Computed values

- tetragonal cesium indium chloride CsInCl₄ in P4₂/nmc, no. 137, at p = 8 GPa: GGA-PBE electron effective mass 0.45 electron masses
- orthorhombic ordered Sn₁.₅Ge₀.₅SiN₄ in Imm2, no. 44: WC electron effective mass 0.18 electron masses
- cubic BaTiO₃ (barium titanium oxide) in Pm3̄m, no. 221, in the unit cell of PbTiO₃: GGA-PBEsol electron effective mass 0.55 electron masses; vs observed: BaTiO3 (P4mm): electron mass = 6.5 m_e (n-type)
- Y3Sc2GaN6 in P3m1: GGA-PBEsol (remark: doubtful: the gap is so narrow that the bands may be inverted) electron effective mass 0.24 electron masses
- orthorhombic ordered Ba₀.₅Sr₀.₅TiO₃ in Amm2, no. 38: GGA-PBE electron effective mass 0.75 electron masses
- rhombohedral lead iron tin oxide PbFe₂SnO₆ in R3, no. 146: GGA-PBEsol electron effective mass 0.94 electron masses
- AlN (aluminum nitride), uniaxial strain ε = -4.5% along [112̄0]: revPBE+D3 electron effective mass 0.31 electron masses
- CuAu-I Ga₀.₅Al₀.₅As, ε_biax = -1.5% in the (001) plane: PBEsol+D3 (remark: doubtful) electron effective mass 0.06 electron masses
- monoclinic ordered Al₀.₅In₀.₅GaO₃ in Cm, no. 8: GGA-PBEsol electron effective mass 0.24 electron masses
- h-boron nitride in P6₃/mmc, no. 194, under +2.25% shear between [112̄0] and [11̄00]: GGA-PBE electron effective mass 0.53 electron masses
- hexagonal ordered Ge₁.₅Si₁.₅N₄ in P6̄, no. 174, ε_biax = -0.75% in the (0001) plane: GGA-PBE electron effective mass 0.38 electron masses
- rhombohedral ordered ScIn₀.₅Ga₀.₅Se₃ in R3, no. 146: GGA-PBE electron effective mass 0.44 electron masses
- tetragonal ordered SnHf₀.₅Zr₀.₅O₃ in P4/mmm, no. 123: GGA-PBE (remark: doubtful) electron effective mass 0.25 electron masses
- orthorhombic lead hafnium titanium oxide Pb₃HfTi₂O₉ in Cmmm, no. 65: revPBE (remark: doubtful) electron effective mass 0.78 electron masses
- monoclinic RbGeBrI₂ in Cm, no. 8, uniaxial strain ε = +3.6% along [001]: PBE+D3(BJ) electron effective mass 0.29 electron masses
- HgZn3S4 in Cm: GGA-PBE electron effective mass 0.14 electron masses
- monoclinic ordered Sn₀.₂₅Si₀.₇₅O₂ in C2/m, no. 12: DFT-LDA electron effective mass 0.39 electron masses
- orthorhombic barium zirconium titanium oxide Ba₃ZrTi₂O₉ in Pmm2, no. 25, at p = 10 GPa: PW91 electron effective mass 0.96 electron masses
- monoclinic ordered Sn₀.₅Ge₀.₅S₀.₅Se₀.₅ in Pm, no. 6, ε_biax = +3% in the (001) plane: r2SCAN+rVV10 electron effective mass 0.29 electron masses
- trigonal scandium copper gallium oxide ScCu₂GaO₄ in P3̄m1, no. 164, ε_biax = +1.5% in the (0001) plane: r²SCAN electron effective mass 0.49 electron masses
- tetragonal aluminum gallium phosphide AlGa₂P₃ in I4̄m2, no. 119, ε_biax = +1% in the (001) plane: mBJ electron effective mass 0.38 electron masses
- theta-aluminium oxide: DFT-LDA electron effective mass 0.38 electron masses
- orthorhombic ScTaO₄ (scandium tantalate) in Cmmm, no. 65: GGA-PBE (remark: doubtful) electron effective mass 0.88 electron masses
- GaN (gallium(III) nitride), ε_biax = +3% in the (0001) plane, all other strains zero: GGA-PBEsol electron effective mass 0.14 electron masses; vs observed: unstrained GaN (P63mc): electron mass = 0.2 m_e
- high quartz (silicon dioxide), ε_biax = +1.5% in the (101̄0) plane: GGA-PBE electron effective mass 0.52 electron masses; vs observed: SiO2 (amorphous): electron mass = 0.5 m_e (film, tunnelling effective mass, thermally grown thin oxide, Fowler-Nordheim tunnelling)
- tetragonal lanthanum magnesium tin oxide La₂MgSnO₆ in P4/mmm, no. 123: GGA-PBEsol electron effective mass 0.73 electron masses
- trigonal Hf₂ZrS₅Se in P3m1, no. 156, ε_biax = +1.5% in the (0001) plane: r2SCAN+D3(BJ) electron effective mass 0.80 electron masses
- rhombohedral strontium aluminum zirconium oxide SrAl₂ZrO₆ in R32, no. 155: revTPSS electron effective mass 1.61 electron masses
- monoclinic ordered Zr₀.₅Hf₀.₅O₂ in P2₁, no. 4: GGA-PBEsol electron effective mass 1.33 electron masses
- cubic double perovskite Ba₂BiTaO₆, uniaxial strain ε = +3% along [111]: r²SCAN electron effective mass 0.68 electron masses
- trigonal ordered Mg₀.₅Zn₀.₅S₀.₅Se₀.₅ in P3m1, no. 156: rev-vdW-DF2 electron effective mass 0.17 electron masses
- Ba2YInSe5 in Cmc21, +4.5% biaxial strain in the (001) plane: r²SCAN electron effective mass 0.25 electron masses